Simulation summary

the Co atom at a Σ9 [1-10] asymmetric tilt boundary with (111)/(-1-15) boundary planes in fcc Cu (one solute atom per 1.00 nm²) was studied in r2SCAN (remark: this method missed its lab check), where its segregation energy from a substitutional site in bulk Cu (negative if bound) (most stable site) equals -0.01 eV. Mn at the Cu(001)/TiN(001) coincidence interface (substituting for Cu 0.9 Å from the interface plane, one solute atom per 0.83 nm², matched at 13:9 surface cells, rotated by 33.7°, TiN strained by 1.5% and 1.5%) was studied in r2SCAN (remark: not checked against measurements; an idealized interface, with no sites tried inside the TiN), where its segregation energy from a substitutional site in bulk Cu (negative if bound) equals -0.49 eV. Within r2SCAN, Zr at the coincidence interface of Cu(111) with N-terminated WC-type TaN(0001) (substituting for Cu 0.5 Å from the interface plane, one solute atom per 0.66 nm², matched at 4:3 surface cells, rotated by 30°, TaN strained by -0.6% and -0.6%) (remark: not checked against measurements; an idealized interface, with no sites tried inside the TaN; the two sides sheared, so it depends on the coverage) is found to have a segregation energy from a substitutional site in bulk Cu (negative if bound) of -3.09 eV.